Relaxed structures from a DFT study of Si on Hf's site next to interstitial O in HfZrO4 (Pc); polar orthorhombic phase, Hf and Zr in alternate (001) planes, at a 3-fold site of O

They can include metastable forms, forms that only their symmetry keeps from distorting, and reference structures, such as a clean host or a free molecule. Many lattices were held, and may come from another functional. Learned potentials proposed many of the starting structures, and made any amorphous part.

A supercell with the defect (15 Hf, 65 O, 1 Si and 16 Zr atoms, charge -2), relaxed in r2SCAN:
97
Lattice="10.5309 0 -0.0159 -0.0154 5.0511 10.1562 5.2654 -10.1022 -0.008" pbc="T T T"
Hf 5.522 -8.945 -0.001
Hf 13.346 -6.254 -0.003
Hf 5.489 -3.883 0.035
Hf 10.677 -3.898 0.042
Hf 8.081 -1.189 -0.002
O 6.715 -5.258 1.196
O 11.943 -5.263 1.236
O 1.467 -0.212 1.205
O 6.704 -0.183 1.227
O 9.337 0.205 1.24
O 4.068 -4.875 1.272
O 9.297 -4.833 1.322
O 4.111 0.212 1.322
O 8.586 -7.24 1.526
O 11.375 -7.846 1.567
O 6.027 -7.948 1.804
O 13.87 -7.248 1.788
O 6.003 -2.899 1.842
O 3.317 -2.186 1.84
O 8.581 -2.147 1.812
O 11.15 -2.898 1.867
Zr 10.33 -6.326 2.443
Zr 5.102 -6.276 2.504
Zr 12.959 -3.864 2.486
Zr 5.086 -1.207 2.54
Zr 10.392 -1.141 2.512
Zr 7.692 1.165 2.52
Zr 7.708 -3.901 2.567
Zr 2.665 1.276 2.605
O 9.742 -7.916 3.509
O 6.227 -5.038 3.625
O 11.54 -5.236 3.789
O 3.676 -4.899 3.823
O 6.437 -0.156 3.793
O 1.189 -0.038 3.81
O 9.09 0.191 3.798
O 8.789 -5.303 3.919
O 3.745 -0.017 3.888
O 15.039 -7.257 4.333
O 12.406 -2.838 4.304
O 9.766 -2.237 4.315
O 12.324 -7.862 4.359
O 7.187 -7.589 4.356
O 7.195 -2.855 4.375
O 4.529 -2.256 4.359
Si 8.023 -6.31 5.034
Hf 5.418 -3.877 5.039
Hf 8.031 -1.144 5.042
Hf 13.303 -6.242 5.063
Hf 10.711 -3.852 5.107
Hf 2.75 -1.231 5.145
Hf 10.707 1.218 5.078
Hf 5.275 1.296 5.128
O 9.284 -7.093 5.765
O 6.988 -5.414 6.046
O 12.013 -5.191 6.282
O 14.688 -4.923 6.319
O 6.639 -0.188 6.302
O 11.949 -0.142 6.315
O 9.314 0.236 6.289
O 4.015 0.208 6.422
O 9.439 -4.632 6.487
O 11.336 -2.775 6.791
O 6.002 -2.968 6.857
O 3.403 -2.215 6.881
O 8.577 -2.084 6.881
O 0.722 2.159 6.924
O 8.592 2.877 6.883
O 5.959 2.153 7.015
Zr 7.808 -3.888 7.544
Zr 10.221 -6.254 7.616
Zr 15.655 -6.268 7.618
Zr 13.036 -3.911 7.603
Zr 5.136 -1.219 7.61
Zr 10.386 -1.152 7.564
Zr 7.717 1.182 7.593
Zr 2.472 1.212 7.759
O 3.071 3.135 7.993
O 6.49 -5.205 8.784
O 11.759 -5.248 8.823
O 6.494 -0.178 8.847
O 14.397 -4.883 8.878
O 11.776 -0.179 8.863
O 3.889 0.187 8.939
O 9.154 0.226 8.867
O 9.135 -4.757 8.97
O 12.468 -2.859 9.328
O 7.154 -2.824 9.333
O 9.851 -2.16 9.337
O 9.854 2.878 9.437
O 4.559 -2.199 9.452
O 7.258 2.14 9.47
O 1.908 2.025 9.747
O 4.749 2.974 9.728
Hf 8.058 -1.165 10.036
Hf 10.715 -3.886 10.091
Hf 2.856 3.811 10.093

A supercell with the defect (15 Hf, 65 O, 1 Si and 16 Zr atoms, charge -2), relaxed in HSE06:
97
Lattice="10.5309 0 -0.0159 -0.0154 5.0511 10.1562 5.2654 -10.1022 -0.008" pbc="T T T"
Hf 5.529 -8.943 0.009
Hf 13.346 -6.261 0.007
Hf 5.486 -3.881 0.045
Hf 8.077 -1.197 0.011
Hf 10.674 -3.896 0.053
O 11.953 -5.252 1.242
O 6.725 -5.248 1.196
O 1.484 -0.197 1.203
O 6.715 -0.173 1.231
O 9.353 0.19 1.244
O 4.076 -4.89 1.275
O 9.305 -4.846 1.329
O 4.124 0.2 1.331
O 8.602 -7.255 1.517
O 11.374 -7.838 1.569
O 6.038 -7.927 1.79
O 13.881 -7.265 1.774
O 6.011 -2.886 1.829
O 3.329 -2.206 1.825
O 8.591 -2.163 1.802
O 11.162 -2.881 1.854
Zr 5.096 -6.277 2.513
Zr 10.326 -6.329 2.457
Zr 12.953 -3.862 2.498
Zr 10.387 -1.142 2.523
Zr 7.685 1.168 2.527
Zr 7.7 -3.903 2.564
Zr 5.08 -1.211 2.553
Zr 2.665 1.277 2.609
O 9.732 -7.922 3.512
O 6.205 -5.019 3.615
O 11.511 -5.205 3.784
O 3.655 -4.917 3.82
O 6.417 -0.141 3.796
O 1.165 -0.013 3.804
O 9.064 0.177 3.796
O 8.77 -5.309 3.902
O 3.723 -0.032 3.879
O 12.315 -7.84 4.337
O 15.037 -7.268 4.319
O 12.404 -2.817 4.291
O 4.526 -2.267 4.35
O 9.767 -2.237 4.309
O 7.188 -7.582 4.354
O 7.192 -2.842 4.352
Si 8.028 -6.307 5.03
Hf 5.427 -3.869 5.048
Hf 13.31 -6.248 5.076
Hf 10.724 -3.831 5.126
Hf 8.03 -1.149 5.051
Hf 10.706 1.225 5.091
Hf 5.278 1.306 5.132
Hf 2.755 -1.233 5.159
O 9.292 -7.078 5.762
O 7.011 -5.394 6.037
O 12.044 -5.162 6.278
O 14.713 -4.935 6.324
O 6.653 -0.177 6.311
O 11.959 -0.131 6.32
O 9.324 0.231 6.295
O 4.029 0.206 6.423
O 9.46 -4.628 6.503
O 6.024 -2.947 6.844
O 11.357 -2.75 6.787
O 3.422 -2.227 6.872
O 8.594 -2.097 6.866
O 0.73 2.173 6.921
O 8.603 2.86 6.87
O 5.975 2.173 6.993
Zr 7.814 -3.888 7.547
Zr 10.212 -6.259 7.619
Zr 15.644 -6.276 7.635
Zr 13.038 -3.903 7.62
Zr 5.137 -1.219 7.617
Zr 10.381 -1.148 7.571
Zr 7.712 1.184 7.602
Zr 2.46 1.211 7.773
O 3.078 3.123 7.988
O 6.477 -5.194 8.772
O 11.74 -5.231 8.819
O 6.481 -0.17 8.848
O 14.378 -4.902 8.88
O 11.758 -0.172 8.867
O 3.873 0.174 8.939
O 9.139 0.213 8.871
O 9.122 -4.768 8.977
O 12.461 -2.852 9.326
O 7.151 -2.818 9.319
O 9.842 -2.172 9.319
O 4.554 -2.212 9.433
O 9.842 2.864 9.429
O 7.249 2.148 9.456
O 1.891 2.032 9.726
O 4.746 2.962 9.712
Hf 8.055 -1.174 10.044
Hf 10.706 -3.884 10.098
Hf 2.86 3.799 10.094

A supercell with the defect (15 Hf, 65 O, 1 Si and 16 Zr atoms, charge -2), relaxed in PBEsol:
97
Lattice="10.5309 0 -0.0159 -0.0154 5.0511 10.1562 5.2654 -10.1022 -0.008" pbc="T T T"
Hf 5.525 -8.947 0
Hf 13.349 -6.257 -0.001
Hf 5.489 -3.883 0.035
Hf 10.677 -3.899 0.041
Hf 8.082 -1.19 -0.003
O 6.714 -5.256 1.203
O 11.942 -5.265 1.243
O 1.466 -0.211 1.215
O 6.701 -0.186 1.233
O 9.334 0.204 1.247
O 4.068 -4.877 1.279
O 9.296 -4.834 1.326
O 4.108 0.213 1.325
O 8.588 -7.236 1.53
O 11.375 -7.848 1.572
O 6.032 -7.944 1.802
O 13.872 -7.251 1.789
O 6.003 -2.899 1.844
O 3.322 -2.191 1.837
O 8.586 -2.15 1.811
O 11.155 -2.896 1.866
Zr 10.329 -6.324 2.441
Zr 5.102 -6.274 2.504
Zr 12.957 -3.867 2.486
Zr 5.082 -1.204 2.538
Zr 10.39 -1.139 2.513
Zr 7.689 1.162 2.52
Zr 7.706 -3.902 2.564
Zr 2.664 1.281 2.61
O 9.733 -7.91 3.51
O 6.24 -5.051 3.636
O 11.549 -5.239 3.791
O 3.685 -4.894 3.826
O 6.438 -0.158 3.796
O 1.192 -0.041 3.816
O 9.092 0.194 3.801
O 8.801 -5.29 3.913
O 3.75 -0.012 3.891
O 15.04 -7.253 4.329
O 12.409 -2.843 4.302
O 9.771 -2.23 4.313
O 12.324 -7.866 4.351
O 7.186 -7.598 4.358
O 7.197 -2.858 4.369
O 4.529 -2.25 4.354
Si 8.024 -6.302 5.035
Hf 5.416 -3.875 5.037
Hf 8.032 -1.144 5.041
Hf 13.302 -6.242 5.06
Hf 10.711 -3.853 5.105
Hf 2.75 -1.231 5.145
Hf 10.707 1.219 5.079
Hf 5.276 1.295 5.129
O 9.295 -7.095 5.77
O 6.977 -5.405 6.061
O 12.011 -5.192 6.288
O 14.683 -4.92 6.327
O 6.638 -0.189 6.31
O 11.946 -0.144 6.325
O 9.312 0.234 6.296
O 4.013 0.206 6.431
O 9.432 -4.641 6.484
O 11.336 -2.779 6.793
O 6.004 -2.963 6.856
O 3.404 -2.218 6.881
O 8.582 -2.091 6.878
O 0.724 2.162 6.924
O 8.596 2.873 6.878
O 5.965 2.156 7.012
Zr 7.805 -3.891 7.541
Zr 10.217 -6.255 7.616
Zr 15.651 -6.266 7.616
Zr 13.035 -3.915 7.599
Zr 5.132 -1.217 7.61
Zr 10.382 -1.153 7.561
Zr 7.715 1.18 7.592
Zr 2.464 1.205 7.764
O 3.072 3.128 7.994
O 11.76 -5.251 8.825
O 6.491 -5.208 8.788
O 14.398 -4.882 8.882
O 6.491 -0.179 8.85
O 11.772 -0.182 8.868
O 3.887 0.185 8.944
O 9.153 0.225 8.867
O 9.136 -4.758 8.966
O 12.47 -2.864 9.326
O 7.157 -2.829 9.329
O 9.851 -2.159 9.335
O 4.561 -2.198 9.448
O 9.854 2.878 9.431
O 7.259 2.136 9.466
O 1.91 2.021 9.743
O 4.753 2.978 9.724
Hf 8.058 -1.166 10.033
Hf 10.718 -3.888 10.089
Hf 2.857 3.812 10.093

A supercell with the defect (15 Hf, 65 O, 1 Si and 16 Zr atoms, charge -2), relaxed in RPBE:
97
Lattice="10.5309 0 -0.0159 -0.0154 5.0511 10.1562 5.2654 -10.1022 -0.008" pbc="T T T"
Hf 5.517 -8.946 -0.005
Hf 13.345 -6.256 -0.01
Hf 5.487 -3.882 0.021
Hf 10.679 -3.895 0.031
O 6.699 -5.268 1.196
O 11.93 -5.275 1.235
O 1.448 -0.227 1.213
O 6.689 -0.197 1.226
O 9.317 0.219 1.24
O 4.056 -4.862 1.269
O 9.283 -4.819 1.316
O 4.095 0.227 1.318
O 8.569 -7.222 1.539
O 11.381 -7.849 1.569
O 6.018 -7.963 1.831
O 13.863 -7.237 1.812
O 8.571 -2.135 1.833
O 5.987 -2.916 1.869
O 11.137 -2.914 1.894
O 3.305 -2.17 1.869
Zr 10.329 -6.321 2.425
Zr 5.107 -6.269 2.494
Zr 12.962 -3.87 2.473
Zr 5.086 -1.202 2.53
Zr 10.393 -1.136 2.504
Zr 7.694 1.157 2.513
Zr 7.71 -3.9 2.558
Zr 2.667 1.281 2.609
O 9.752 -7.905 3.502
O 6.275 -5.088 3.647
O 11.572 -5.276 3.783
O 3.708 -4.88 3.812
O 6.456 -0.177 3.783
O 1.211 -0.062 3.81
O 9.112 0.211 3.792
O 8.83 -5.269 3.931
O 3.765 -0.005 3.891
O 12.42 -2.878 4.322
O 9.784 -2.217 4.329
O 12.344 -7.895 4.385
O 7.205 -7.605 4.374
O 15.055 -7.235 4.351
O 7.217 -2.882 4.392
O 4.548 -2.237 4.376
Si 8.027 -6.293 5.037
Hf 13.299 -6.238 5.047
Hf 5.42 -3.887 5.026
Hf 8.033 -1.141 5.031
Hf 10.689 -3.879 5.081
Hf 2.745 -1.239 5.131
Hf 10.713 1.218 5.068
Hf 5.273 1.293 5.129
O 9.305 -7.086 5.764
O 6.96 -5.43 6.071
O 11.977 -5.222 6.285
O 14.663 -4.911 6.313
O 6.618 -0.2 6.295
O 11.935 -0.156 6.314
O 9.3 0.245 6.283
O 3.993 0.216 6.425
O 9.405 -4.636 6.473
O 11.309 -2.802 6.801
O 5.979 -2.982 6.873
O 3.382 -2.205 6.901
O 8.558 -2.071 6.905
O 0.709 2.145 6.945
O 8.578 2.893 6.907
O 5.941 2.134 7.055
Zr 7.795 -3.885 7.541
Zr 15.659 -6.26 7.6
Zr 10.22 -6.25 7.614
Zr 13.025 -3.922 7.58
Zr 5.128 -1.219 7.599
Zr 10.385 -1.155 7.55
Zr 7.716 1.178 7.579
Zr 2.475 1.205 7.748
O 3.065 3.129 7.989
O 11.773 -5.267 8.818
O 6.497 -5.216 8.788
O 6.5 -0.192 8.835
O 14.409 -4.863 8.867
O 11.786 -0.192 8.855
O 3.9 0.197 8.932
O 9.166 0.244 8.853
O 9.141 -4.746 8.956
O 12.483 -2.878 9.327
O 7.166 -2.841 9.348
O 9.866 -2.141 9.352
O 4.575 -2.178 9.469
O 7.277 2.118 9.489
O 9.879 2.904 9.451
O 4.762 2.999 9.747
O 1.939 2.002 9.777
Hf 8.06 -1.159 10.022
Hf 10.722 -3.888 10.082
Hf 2.85 3.818 10.095
Hf 8.068 3.865 10.141
